{"formula": "amorphous indium gallium zinc oxide with an atomic ratio of In:Ga:Zn = 5:1:3", "case": "Ga atom (with a share of the trapped electrons; neighbours O at 1.87, 1.88 and 1.93 Å; nearest metal Zn at 2.46 Å; 1.42 Å from the defect) at an O vacancy (charge 0; the missing O was bonded to 1 In, 1 Ga and 1 Zn; nearest metals Ga at 1.4 Å, Zn at 1.6 Å, In at 2.1 Å, Zn at 3.3 Å and Zn at 3.4 Å)", "xc": "LAK ΔSCF on r2SCAN geometries", "remark": "not checked against measurements; a learned potential made the glass", "Ga 2p core-level binding energy shift relative to the Ga average in the defect-free film [eV]": -0.63}
{"formula": "rhombohedral LaAlO3", "sg": "R-3c", "case": "vacancy of O, net spin 1 μB at charge +1 and 0 μB at charge 0", "xc": "r2SCAN", "remark": "such values missed their lab check", "PL band width W(0 K) for hole capture by the 0 state [eV]": 0.54}
{"formula": "reaction Ru(CH2CHCHCH2)(PhEt)* → Ru(PhEt)* + CH2CHCHCH2* on Ru(10-15) precovered with 11.8 H per nm²", "case": "1.69 nm² cell, PhEt: ethylbenzene", "xc": "harmonic transition-state theory on RPBE//rev-vdW-DF2", "remark": "may be too fast, as any rise to the separated fragments isn't counted", "log10 of the unblocked reaction probability per gas-surface encounter at 300 °C (no blocking by the layer)": -8.6}
{"formula": "hexagonal GaN", "case": "B_Ga–In_Ga, charge +1, spin 1/2, about C1 symmetry, nucleus: N with 3 Ga at 1.93 Å, with the most spin", "xc": "r2SCAN on HSE06 geometries", "quadrupolar coupling constant C_Q for nitrogen-14 [MHz]": 4.09, "net unpaired spin inside the atomic Voronoi polyhedron [electrons]": 0.769}
{"formula": "α-cristobalite SiO2(101) with 4.9 single silanols per nm²", "case": "reaction O-Fe(C5H5)* + O3 → O-Fe(C5H5O3)* (oxidant's insertion; following O-H* + FeCp2 → O-Fe(C5H5)* + CpH; the grafted Fe is bonded to one O and one OH of the surface), 1.63 nm² cell", "xc": "transition-state theory on r2SCAN+rVV10", "remark": "not checked against measurements; a barrierless path may exist; one determinant describes ozone poorly", "log10(k/s⁻¹) from an intermediate at 100 °C": 8.1, "log10(k/s⁻¹) from an intermediate at 200 °C": 8.9, "log10(k/s⁻¹) from an intermediate at 300 °C": 9.5, "log10(k/s⁻¹) from an intermediate at 400 °C": 9.8}
{"formula": "theta-Al2O3", "case": "V_Al, 4-fold O-coordinated Al site, mean distance 1.77 Å, total magnetic moment 1 μB for q = -2 and 0 μB for q = -3", "xc": "r2SCAN", "remark": "an unsure charge correction; such values missed their lab check", "PL FWHM (0 K, electron capture, initial charge -2) [eV]": 0.75, "PL band width W(0 K) for hole capture by the -3 state [eV]": 0.53}
{"formula": "amorphous indium gallium zinc oxide with an atomic ratio of In:Ga:Zn = 4:2:3", "case": "O atom (neighbours Ga at 1.86 Å (which has 4 O), Zn at 1.99 Å (4 O), In at 2.12 Å (6 O), Zn at 2.13 Å (4 O)), quenched sample no. 6, free of defects, convolved with a 1 eV broadening function, energies calibrated on the observed peak of ZnO", "xc": "LAK with a full core hole on r2SCAN geometries", "remark": "not checked against measurements; a learned potential made the glass", "O K-edge XANES peak height (absolute cross section, peak 1 of 3) [Mb]": 1.08, "X-ray absorption cross-section σ at the 2nd of 3 O K-edge peaks [Mb]": 1.09, "O K-edge NEXAFS cross section at the 3rd of 3 maxima [Mb]": 0.39}
{"formula": "Si0.5Ge0.5(100), with OH on each dimer's Si and H on its Ge, on alternate sides of the row", "case": "surface O atom (bonded to Si, and to Si of the adsorbate; level with the adsorbate-free surface's top heavy atom) beside the adsorbed product of the step O-H* + Si2Cl6 → O-Si(SiCl3)Cl2* + HCl (SiCl3 = trichlorosilyl), coverage 0.82 per nm²", "xc": "r2SCAN+rVV10", "remark": "one random arrangement of the alloy; the product may have lower forms", "length of the O–Si bond [angstrom]": 1.67, "interatomic distance of the O-Si bond (substrate to adsorbate) [angstrom]": 1.60}
{"formula": "Co(acac)3 adsorbed on Si-terminated CoSi2(111) precovered with 2.0 N(CH3)2 per nm²", "case": "1.49 nm² cell, acac: acetylacetonate", "xc": "rev-vdW-DF2", "remark": "this method missed its lab check on clean surfaces; it binds differently on the clean surface", "change in E_ads with respect to the pristine surface (positive = less strongly bound) [eV]": -0.03}
{"formula": "ferroelectric o-phase (Pca21) Hf0.5Zr0.5O2 (001) layer between two grounded Nb (110) contacts", "case": "t_FE = 8 cation layers, cation-ordered, Nb (bcc) strained to the FE, abrupt interfaces, single domain, P referenced to Fm-3m fluorite", "xc": "PBEsol on r2SCAN+rVV10 geometries", "remark": "the same calculation in HSE06 missed its lab check", "electron Schottky barrier height with polarization pointing toward the interface [eV]": 0.85}
{"formula": "zinc-blende ZnSe", "case": "P_Zn, N_defect = 1e20 cm^-3, charge state +1, free-carrier scattering omitted", "xc": "HSE06 (partly with r2SCAN force constants) + T-matrix and Boltzmann transport", "remark": "the same calculation in r2SCAN missed its lab check on dopants that give free carriers; the defect's scattering is probably a little low; from a small supercell, whose images affect the defect strongly; rough, as an atom is too loosely held to be harmonic", "reduction in lattice thermal conductivity at 300 K [%]": 60, "increase in inverse thermal conductivity at 300 K [m K/kW]": 85}
{"formula": "individual Pd atom on an uncovered GaAs(110) substrate", "case": "adsorption only, no surface reaction", "xc": "PBEsol", "remark": "the same calculation in r2SCAN+rVV10 missed its lab check", "energy released on adsorbing a free atom from vacuum (positive if exothermic) [eV]": 4.16}
{"formula": "c-In2O3", "case": "Te_O, net spin moment: 1 μB for charge +3, 0 μB for charge +2, metastable defect configuration for charge +2", "xc": "HSE06", "remark": "it has rearranged away from the named sites; one charge is never the lowest (negative U); from an extrapolated curve; such values missed their lab check", "E_rel (q = +2, from the q = +3 geometry) [eV]": 0.96, "Huang–Rhys S of the final charge state +2 after a vertical transition at the geometry of charge state +3": 43}
{"formula": "amorphous Ta2O5 with 4.7 OH per nm²", "case": "reaction O-TaCl4* + H2O → O-TaCl3(OH)* + HCl (co-reactant's ligand exchange; following O-H* + TaCl5 → O-TaCl4* + HCl; the grafted Ta is bonded to one O of the surface; one surface proton has also moved), 1.27 nm² cell", "xc": "transition-state theory on HSE06-D3(BJ)//r2SCAN+rVV10", "remark": "r2SCAN+rVV10 missed its lab check on barriers; one patch of a glass that a learned potential made; the barrier may be largely the molecule's release from another site; the products lie above the transition state; the reference surface relaxed to a lower form", "common logarithm of the reaction rate in s⁻¹ per open site under 1 Torr of reactant gas at 200 °C": 0.8, "common logarithm of the reaction rate in s⁻¹ per open site under 1 Torr of reactant gas at 300 °C": 1.0, "common logarithm of the reaction rate in s⁻¹ per open site under 1 Torr of reactant gas at 400 °C": 1.1, "log10 surface reaction rate constant (s⁻¹, from the adsorbed state, 100 °C)": -0.1, "log10 surface reaction rate constant (s⁻¹, from the adsorbed state, 200 °C)": 2.5, "log10 surface reaction rate constant (s⁻¹, from the adsorbed state, 300 °C)": 4.1}
{"formula": "elementary step SiI2CH3* → CH3* + SiI2* over Mo/Si-terminated MoSi2(110) (tetragonal phase)", "xc": "rev-vdW-DF2", "remark": "not checked against measurements", "reaction energy at infinite separation of the adsorbed species [eV]": 0.75}
{"formula": "unpassivated (110) face of rutile-structured GeO2", "case": "ordered monolayer of the sulfonic acid C18H38O3S (R-SO3H → RSO3* + H*, R = octadecyl, H* on a surface anion), surface density 2.8 molecules per nm², 1 in each cell", "xc": "BEEF-vdW on rev-vdW-DF2 geometries", "remark": "this kind of calculation missed its lab check; sensitive to the slab's thickness; such changes were mostly too negative", "Φ_coated − Φ_uncoated (step in E_vac at zero band bending) [eV]": -1.85}